| Crystal | Space group | Case | Functional | Strain energy E_s [meV per atom] | Mean biaxial stress (tension positive) [GPa] |
|---|---|---|---|---|---|
| rhombohedral Ti3Cu2TeP6O24 | R3 | (0001) biaxial strain, ε = +1.5% | PET-MAD-S 1.6+D3(BJ) (machine-learned potential) | 3.100 | 2.677 |